{"compound": "amorphous phase of In-Ga-Zn-O with 1:3:6 cation stoichiometry", "system": "Zn atom (bonded to 5 O; 3.50 Å from the defect) at an O vacancy holding one H (charge -1; as H on metal; the missing O was bonded to 1 Ga and 2 Zn; nearest metals Ga at 1.5 Å, Zn at 1.7 Å, Zn at 1.8 Å, Zn at 2.7 Å and Ga at 3.3 Å)", "method": "r²SCAN", "remark": "not checked against measurements; a learned potential made the glass; metals trap two of the electrons, and in HSE06 such forms are almost never as stable as charge +1; without the cell's charged background, about 0.2 eV higher per unit of positive charge; with the core hole its sign may differ", "initial-state Zn 1s binding-energy shift (relative to its element's mean in the defect-free film) [eV]": -0.25, "initial-state Zn 1s binding-energy shift (relative to the same atom without the defect) [eV]": -0.35}
{"compound": "amorphous-phase InGaZnO₄", "system": "Zn atom (bonded to 4 O; 3.30 Å from the defect) at an O vacancy holding one H (charge -1; as H on metal; the missing O was bonded to 1 In and 2 Zn; nearest metals Zn at 1.9 Å, In at 2.2 Å, Zn at 2.4 Å, Ga at 3.0 Å and Zn at 3.5 Å)", "method": "r²SCAN", "remark": "not checked against measurements; a learned potential made the glass; metals trap two of the electrons, and in HSE06 such forms are almost never as stable as charge +1; without the cell's charged background, about 0.2 eV higher per unit of positive charge; with the core hole its sign may differ", "initial-state Zn 1s binding-energy shift (relative to its element's mean in the defect-free film) [eV]": 0.23, "initial-state Zn 1s binding-energy shift (relative to the same atom without the defect) [eV]": 0.11}
{"compound": "amorphous phase of In-Ga-Zn-O with 1:1:2 cation stoichiometry", "system": "Zn atom (bonded to 4 O; 3.29 Å from the defect) at interstitial H (charge -1; as a hydroxyl; nearest metals In at 2.5 Å, In at 2.6 Å, In at 2.8 Å, Zn at 2.8 Å and Ga at 3.0 Å)", "method": "r²SCAN", "remark": "not checked against measurements; a learned potential made the glass; metals trap two of the electrons, and in HSE06 such forms are almost never as stable as charge +1; includes a lasting rearrangement of the glass; without the cell's charged background, about 0.2 eV higher per unit of positive charge; with the core hole its sign may differ", "initial-state Zn 1s binding-energy shift (relative to its element's mean in the defect-free film) [eV]": 0.76, "initial-state Zn 1s binding-energy shift (relative to the same atom without the defect) [eV]": 0.80}
{"compound": "amorphous phase of In-Ga-Zn-O with 1:2:1 cation stoichiometry", "system": "Zn atom (bonded to 5 O; 3.62 Å from the defect) at an O vacancy holding one H (charge -1; as H on metal; the missing O was bonded to 1 In, 2 Ga and 1 Zn; nearest metals Ga at 1.8 Å, In at 2.0 Å, In at 2.2 Å, Zn at 2.5 Å and In at 3.2 Å)", "method": "r²SCAN", "remark": "not checked against measurements; a learned potential made the glass; the structure isn't a minimum in HSE06; metals trap two of the electrons, and in HSE06 such forms are almost never as stable as charge +1; without the cell's charged background, about 0.2 eV higher per unit of positive charge; with the core hole its sign may differ", "initial-state Zn 1s binding-energy shift (relative to its element's mean in the defect-free film) [eV]": -0.71, "initial-state Zn 1s binding-energy shift (relative to the same atom without the defect) [eV]": -0.36}
{"compound": "amorphous Ga-Zn oxide (Ga:Zn = 1:5)", "system": "Zn atom (bonded to 4 O; 3.33 Å from the defect) at an O vacancy holding one H (charge -1; as H on metal; the missing O was bonded to 1 Ga and 3 Zn; nearest metals Zn at 1.4 Å, Zn at 1.9 Å, Zn at 2.0 Å, Ga at 2.3 Å and Zn at 3.3 Å)", "method": "r²SCAN", "remark": "not checked against measurements; a learned potential made the glass; it may ionize in a larger cell; metals trap two of the electrons, and in HSE06 such forms are almost never as stable as charge +1; without the cell's charged background, about 0.2 eV higher per unit of positive charge; with the core hole its sign may differ", "initial-state Zn 1s binding-energy shift (relative to its element's mean in the defect-free film) [eV]": -0.19, "initial-state Zn 1s binding-energy shift (relative to the same atom without the defect) [eV]": 0.06}
{"compound": "amorphous phase of In-Ga-Zn-O with 4:2:3 cation stoichiometry", "system": "Zn atom (bonded to 4 O; 2.98 Å from the defect) at interstitial H (charge -1; as H on metal; nearest metals In at 1.8 Å, Ga at 2.3 Å, Ga at 2.7 Å, Zn at 2.8 Å and Zn at 3.0 Å)", "method": "r²SCAN", "remark": "not checked against measurements; a learned potential made the glass; usually not the lowest form at this charge; without the cell's charged background, about 0.2 eV higher per unit of positive charge; with the core hole its sign may differ", "initial-state Zn 1s binding-energy shift (relative to its element's mean in the defect-free film) [eV]": 0.12, "initial-state Zn 1s binding-energy shift (relative to the same atom without the defect) [eV]": 0.10}
{"compound": "amorphous phase of In-Ga-Zn-O with 2:1:1 cation stoichiometry", "system": "Zn atom (neighbours O at 1.90, 1.91, 2.05 and 2.31 Å; nearest metal Ga at 3.21 Å; 3.06 Å from the defect) at an O vacancy (charge +2; the missing O was bonded to 3 In and 1 Zn; nearest metals In at 2.1 Å, In at 2.4 Å, Zn at 2.5 Å, In at 2.8 Å and Zn at 3.1 Å)", "method": "r²SCAN", "remark": "not checked against measurements; a learned potential made the glass; includes a lasting rearrangement of the glass; without the cell's charged background, about 0.2 eV higher per unit of positive charge; with the core hole its sign may differ", "initial-state Zn 1s binding-energy shift (relative to its element's mean in the defect-free film) [eV]": 0.08, "initial-state Zn 1s binding-energy shift (relative to the same atom without the defect) [eV]": -0.24}
{"compound": "amorphous phase of In-Ga-Zn-O with 5:1:6 cation stoichiometry", "system": "Zn atom (bonded to 4 O; 3.81 Å from the defect) at an O vacancy (charge +2; the missing O was bonded to 1 In, 1 Ga and 2 Zn; nearest metals Zn at 2.0 Å, Ga at 2.1 Å, In at 2.3 Å, Zn at 2.8 Å and Zn at 3.0 Å)", "method": "r²SCAN", "remark": "not checked against measurements; a learned potential made the glass; without the cell's charged background, about 0.2 eV higher per unit of positive charge; with the core hole its sign may differ", "initial-state Zn 1s binding-energy shift (relative to its element's mean in the defect-free film) [eV]": 0.07, "initial-state Zn 1s binding-energy shift (relative to the same atom without the defect) [eV]": 0.19}
{"compound": "non-crystalline In-Zn oxide of metal composition In:Zn = 1:3", "system": "Zn atom (bonded to 4 O and 1 H; to 5 O without the defect; 1.73 Å from the defect) at an O vacancy holding two H (charge +2; as one H on metal and a hydroxyl; the missing O was bonded to 2 In and 2 Zn; nearest metals Zn at 1.8 Å, Zn at 2.3 Å, In at 2.5 Å, In at 2.6 Å and Zn at 2.8 Å)", "method": "r²SCAN", "remark": "not checked against measurements; a learned potential made the glass; without the cell's charged background, about 0.2 eV higher per unit of positive charge; with the core hole its sign may differ", "initial-state Zn 1s binding-energy shift (relative to its element's mean in the defect-free film) [eV]": 0.75, "initial-state Zn 1s binding-energy shift (relative to the same atom without the defect) [eV]": 0.55}
{"compound": "amorphous phase of In-Ga-Zn-O with 1:1:4 cation stoichiometry", "system": "Zn atom (neighbours O at 1.95, 1.97, 1.98 and 1.99 Å; nearest metal Zn at 2.85 Å), quenched sample no. 1, free of defects", "method": "r²SCAN", "remark": "not checked against measurements; a learned potential made the glass", "initial-state Zn 1s binding-energy shift (relative to its element's mean in the defect-free film) [eV]": -0.15}
{"compound": "amorphous phase of In-Ga-Zn-O with 2:1:2 cation stoichiometry", "system": "Zn atom (bonded to 5 O; to 4 O without the defect; 2.62 Å from the defect) at interstitial H (charge -1; as a hydroxyl; nearest metals Ga at 2.4 Å, Zn at 2.4 Å, Zn at 2.6 Å, Zn at 2.7 Å and Zn at 2.9 Å)", "method": "r²SCAN", "remark": "not checked against measurements; a learned potential made the glass; metals trap two of the electrons, and in HSE06 such forms are almost never as stable as charge +1; includes a lasting rearrangement of the glass; without the cell's charged background, about 0.2 eV higher per unit of positive charge; with the core hole its sign may differ", "initial-state Zn 1s binding-energy shift (relative to its element's mean in the defect-free film) [eV]": -0.45, "initial-state Zn 1s binding-energy shift (relative to the same atom without the defect) [eV]": -0.52}
{"compound": "amorphous phase of In-Ga-Zn-O with 3:2:1 cation stoichiometry", "system": "Zn atom (bonded to 5 O; 2.77 Å from the defect) at an O vacancy holding one H (charge -1; as H on metal; the missing O was bonded to 3 In and 1 Ga; nearest metals Ga at 1.6 Å, In at 1.7 Å, In at 2.3 Å, In at 2.5 Å and Ga at 3.7 Å)", "method": "r²SCAN", "remark": "not checked against measurements; a learned potential made the glass; it may ionize in a larger cell; metals trap two of the electrons, and in HSE06 such forms are almost never as stable as charge +1; without the cell's charged background, about 0.2 eV higher per unit of positive charge; with the core hole its sign may differ", "initial-state Zn 1s binding-energy shift (relative to its element's mean in the defect-free film) [eV]": -0.07, "initial-state Zn 1s binding-energy shift (relative to the same atom without the defect) [eV]": 0.03}